Computed values

We ran PET-OMAD-S+D3(BJ) (machine-learned potential) on the Bi(Cd) defect in chalcopyrite cadmium tin arsenide (1 in every 8 substituted) and found that its substitutional energy is 1.21 eV.